Calculated properties

compound, space group, case, theory, remark, residual resistivity ρ_↑ of the spin channel parallel to the initial magnetic moments [uOhm cm], spin-down residual resistivity (spin antiparallel to the initial moments) [uOhm cm]
CoSi2, Fm-3m, "site-exchange disorder, long-range order parameter 0.50, where 1 is ordered and 0 random, begun with parallel moments, atoms at rest, averaged over directions", r2SCAN + Kubo-Greenwood on PBEsol geometries, "not checked against measurements; the lattice partly rebuilt itself on relaxing; a cell changed shape, which a film might not allow; not fully relaxed; this functional tends to overestimate metals' moments", 370, 500